Cu2HfTe2Se in C2/m, #12, self-localized hole; r2SCAN (remark: no self-trapped carrier was found); energy gain upon self-trapping 0.00 eV
In3GaP4 in P-43m, self-trapped hole; r2SCAN (remark: no self-trapped carrier was found); energy gain upon self-trapping 0.00 eV
Ag2CdSnSe2S2 in Fmm2, #42, electron self-trapping; r²SCAN+rVV10 (remark: no self-trapped carrier was found); energy gain upon self-trapping 0.00 eV
SrBi2Nb2O9 in Cmc21, self-trapped electron; r2SCAN; energy gain upon self-trapping 0.11 eV; energy level below the conduction band minimum 0.85 eV; energy cost of the lattice distortion 0.74 eV